| crystal | symmetry | case | method | remark | conduction band minimum below the vacuum level [eV] | experimental value |
|---|---|---|---|---|---|---|
| Sb<sub>2</sub>Se<sub>2</sub>Te | R3m | two-dimensional crystal, 2L | PBE+D3(BJ) | doubtful | 4.21 | - |
| InAlAsSb (11-20) surface | R3m | d<sub>slab</sub> = 8.6 Å | DFT (PBEsol) | - | 4.08 | - |
| GeSi<sub>2</sub>C<sub>2</sub>Sn (010) surface | Cm | d<sub>slab</sub> = 6.9 Å | PBEsol+D3 | - | 4.58 | - |
| YNbO<sub>4</sub> (001) surface | P2/c | d<sub>slab</sub> = 5.3 Å | AM05 | - | 2.95 | - |
| AlBN2 | R3m | (11-20) surface, 5.7 Å film | DFT (PBE) | - | 2.68 | - |
| MoSeTe | R3m | two-dimensional crystal, 3L | rVV10 | doubtful | 5.47 | - |
| Sn2Ge2SeTe3 | Cm | (010) surface, 6.5 Å film | DFT (PBE) | - | 4.15 | - |
| columbite TiO<sub>2</sub> (010) surface | - | d<sub>slab</sub> = 11.0 Å | SCAN | - | 4.50 | TiO2 (phase not stated): electron affinity = 4.1 eV |
| 4H-SiC (10-10) surface | - | 5.3-Å-thick slab passivated with hydrogen | PBE+D3 | - | 1.94 | - |
| KNaGeF<sub>6</sub> (110) surface | F-43m | d<sub>slab</sub> = 11.7 Å | HSE06@PBE | - | 2.63 | - |
| CdI2-type HfS<sub>2</sub> | - | two-dimensional crystal, 2L | DFT-LDA | - | 5.48 | - |
| CdCl<sub>2</sub> | R-3m | two-dimensional crystal, 2L | r2SCAN+D3(BJ) | - | 3.89 | - |
| α-LiAlO<sub>2</sub> (11-20) surface | R-3m | d<sub>slab</sub> = 7.1 Å | PBEsol+D3(BJ) | - | 2.45 | - |
| GaTe | R3m | two-dimensional crystal, 3L | DFT-LDA | doubtful | 4.34 | - |
| GeSiP<sub>2</sub> | Cm | two-dimensional crystal, 1 layer thick | PBE+D3(BJ) | - | 3.99 | - |
| CuPt-ordered In<sub>2</sub>PAs (11-20) surface | - | d<sub>slab</sub> = 8.6 Å | HSEsol | - | 3.91 | - |